Crystal, Space group, Method, Average volume per atom [Å³/atom]
orthorhombic CaNaC2, Imm2, DFT-r2SCAN, 17.4